Simulation summary

Task: estimate the r2SCAN+rVV10 result for a free-standing Hf₀.₅Zr₀.₅O₂ slab (parent phase: monoclinic P21/c, orientation: (001), cation layers: 6) (Hf and Zr in alternate planes, 2×1 cell, bare, doped with 1 Si for Hf per 53 Å² cell, dopants in the middle layers) (remark: not checked against measurements).
Answer: Si substitution energy referenced to α-cristobalite (taken up) and monoclinic HfO₂ (given off) 1.073 eV per Si